Simulation summary

formula	space group	system	method	remark	result
TaZrHfS6	#8	-	r²SCAN+D3(BJ)	-	lattice parameter a 13.27 Å; cell length b 3.533 Å; c lattice constant 8.494 Å; mass density 5.578 g/cc; mean nearest-neighbour distance 2.494 Å; conventional unit cell angle β 106.0 °
hexagonal tungsten carbide	#187	selenium substituting for carbon, site fraction 1/18	DFT (r2SCAN)	-	lattice parameter a 2.942 Å; c lattice constant 2.865 Å; mean dopant-site bond length (CN = 6) 2.360 Å; relative variation of the volume per atom 3.110 %
ZrNbTe4	C2/m	-	r²SCAN+D3(BJ)	-	lattice parameter a 15.06 Å; cell length b 3.817 Å; c lattice constant 6.620 Å; mass density 6.740 g/cc; mean nearest-neighbour distance 2.832 Å; conventional unit cell angle β 116.0 °
MoPtNi2	Pnma	-	DFT (r2SCAN)	-	lattice parameter a 9.260 Å; cell length b 4.302 Å; c lattice constant 5.151 Å
Zn5CuNi2	#139	lithium substituting for copper, site fraction 1/4	DFT (r2SCAN)	-	lattice parameter a 5.302 Å; c lattice constant 7.044 Å; mean dopant-site bond length (CN = 12) 2.612 Å; relative variation of the volume per atom 0.235 %
MgSnZn2O4	Cm	-	DFT (r2SCAN)	-	lattice parameter a 12.21 Å; cell length b 3.341 Å; c lattice constant 5.583 Å
B11 AuTi	#129	arsenic substituting for titanium, site fraction 1/16	DFT (r2SCAN)	-	lattice parameter a 3.315 Å; c lattice constant 6.133 Å; mean dopant-site bond length (CN = 14) 3.015 Å; relative variation of the volume per atom 0.139 %
MoY6O12	#148	phosphorus substituting for oxygen (next to 4 Y), site fraction 1/36	DFT (r2SCAN)	-	lattice parameter a 9.840 Å; c lattice constant 9.352 Å; relative variation of the volume per atom 2.062 %
GaCuMg2Se4	#121	arsenic substituting for selenium, site fraction 1/20	DFT (r2SCAN)	-	lattice parameter a 5.787 Å; c lattice constant 11.50 Å; mean dopant-site bond length (CN = 4) 2.480 Å; relative variation of the volume per atom 0.241 %
monoclinic aluminum niobate	-	phosphorus substituting for oxygen (site 1 of 4), site fraction 1/32	hybrid DFT (HSE06)	-	lattice parameter a 12.44 Å; cell length b 3.756 Å; c lattice constant 6.467 Å; mean dopant-site bond length (CN = 2) 2.271 Å; relative variation of the volume per atom 2.497 %
dinickel boride	#225	-	DFT (r2SCAN)	-	lattice parameter a 4.816 Å
Zn2AgLa	#62	-	DFT (r2SCAN)	-	lattice parameter a 7.075 Å; cell length b 4.537 Å; c lattice constant 10.38 Å; mass density 7.527 g/cc; mean nearest-neighbour distance 2.761 Å; smallest interatomic separation 2.624 Å
Ir3Hf2Sc2	#12	-	DFT (r2SCAN)	doubtful: a label or description may not fit the structure that was computed	lattice parameter a 7.848 Å
RaAg2SnS4	I222	-	DFT (r2SCAN)	-	lattice parameter a 6.830 Å; cell length b 7.368 Å; c lattice constant 8.397 Å
Sn3TiS5Se3	#6	bismuth substituting for sulfur (site 1 of 5), x_Bi = 20%	r²SCAN+D3(BJ)	-	lattice parameter a 6.518 Å; cell length b 3.726 Å; c lattice constant 12.64 Å; mean dopant-site bond length (CN = 3) 2.808 Å; relative variation of the volume per atom 9.155 %
hexagonal-diamond Ge	P63/mmc	Be substituting for Ge, 2.78% Be	DFT (r2SCAN)	-	lattice parameter a 3.969 Å; c lattice constant 6.583 Å; mean dopant-site bond length (CN = 4) 2.256 Å; relative variation of the volume per atom -1.530 %